DFT results

r²SCAN predicts that manganese substituting for silicon at the (211) twin boundary in C11b MoSi2 (Si substitutional site, 2.5 Å off the boundary plane, 1 solute/0.85 nm²) (remark: not checked against measurements) has a segregation energy E_seg (zero: solute substituting in bulk MoSi2, negative: bound) of -0.33 eV.

r²SCAN predicts that Si-site W at the commensurate tetragonal MoSi2(110)/TiN(111) heterointerface, Ti-terminated on the TiN side (substitution at the most compressed Si site, coverage one solute per 0.71 nm², 4 and 9 surface cells matched, relative rotation 0.1°, TiN strained 0.9% and 0.6%) (remark: not checked against measurements; an idealized interface, with no sites tried inside the TiN) has a segregation energy E_seg (zero: solute substituting in bulk MoSi2, negative: bound) of -0.71 eV.